monoclinic LiInSi2N4 (Pc, No. 7), H interstitial defect | r²SCAN | volume that one added H atom takes up: 9.5 Å³ | change of the cell's net moment with one H atom added: 0.93 μB
tetragonal MgHfN2 (I41/amd, No. 141), H interstitial defect | r²SCAN | volume that one added H atom takes up: 1.8 Å³
monoclinic Mg2MoN3 (C2/m, No. 12), H interstitial defect | r²SCAN | volume that one added H atom takes up: 3.0 Å³ | change of the cell's net moment with one H atom added: 0.00 μB
orthorhombic AuAlTe2 (Ibam, No. 72), H interstitial defect | r2SCAN+rVV10 (remark: in a cell of 8 atoms) | volume that one added H atom takes up: -4.4 Å³
tetragonal silver indium telluride (AgInTe2) (P-4m2, No. 115), H interstitial defect | r2SCAN+rVV10 (remark: in a cell of 8 atoms) | volume that one added H atom takes up: 12.6 Å³
TbSbTe (P4/nmm), interstitial H | r2SCAN+rVV10 (remark: in a cell of 12 atoms) | volume that one added H atom takes up: 6.0 Å³
tetragonal copper aluminum telluride (CuAlTe2) (I-42d, No. 122), H interstitial defect | r2SCAN+rVV10 (remark: in a cell of 8 atoms) | volume that one added H atom takes up: -2.7 Å³
La4Os12Ir3As49 (R3), interstitial H | r²SCAN | volume that one added H atom takes up: 4.7 Å³ | change of the cell's net moment with one H atom added: 0.00 μB